Calculated properties

1. diffusion of tungsten atoms along the Σ9 coincidence-site-lattice symmetric tilt boundary (221)[1-10] in fcc rhodium: PBEsol (remark: the same calculation in r2SCAN missed its lab check) migration barrier of the pair of substitutional W and a vacancy on Rh sites (along [1-10]) 1.11 eV, migration barrier of the pair of substitutional W and a vacancy on Rh sites (along [11-4]) 1.25 eV, migration barrier of the W interstitial or interstitialcy (along [1-10]) 1.06 eV, migration barrier of the W interstitial or interstitialcy (along [11-4]) 1.53 eV